PBEsol run on galena (lead monosulfide) [Fm-3m, cubic] finished: Poisson's ratio (Hill) = 0.268, polycrystalline P-wave velocity = 3.669 km/s, polycrystalline transverse sound velocity = 2.066 km/s, θD^el = 231.9 K; vs lab value: Poisson's ratio = 0.267 (treated as isotropic solid), longitudinal speed of sound = 3460 m/s, or 3.46 km/s (NaCl type), transverse speed of sound = 1910 m/s, or 1.91 km/s (NaCl type), Debye temperature = 228 K
PBEsol run on hexagonal trilithium phosphide [P6_3/mmc, hexagonal], +1% isotropic strain within the (11-20) plane finished: Poisson's ratio (Hill) = 0.158, polycrystalline P-wave velocity = 7.532 km/s, polycrystalline transverse sound velocity = 4.798 km/s, θD^el = 642.5 K